When a complex of a C-on-N substitution and a H interstitial defect (C_N–Hᵢ) in aluminium nitride (AlN) (charge +1, spin 1/2, about Cs symmetry, nucleus: Al with 3 N at 1.87 to 1.88 Å and 1 C at 2.00 Å, 2.0 Å from the atom with the most spin) is calculated with HSE06 (remark: the isotropic part lacks core polarization), the isotropic ²⁷Al HFCC is -20.7 MHz and the axial hyperfine coupling constant b of ²⁷Al with A∥ = a + 2b is -0.22 MHz.
We ran r2SCAN on HSE06 geometries on a vacancy of Al in alpha-Al2O3 (R-3c) (charge -1, spin 1, about C1 symmetry, nucleus: Al with 6 O at 1.83 to 1.99 Å, 1.93 Å from the atom with the most spin) (remark: the isotropic part lacks core polarization) and found that its isotropic ²⁷Al HFCC is -10.4 MHz and its axial hyperfine coupling constant b of ²⁷Al with A∥ = a + 2b is 0.55 MHz.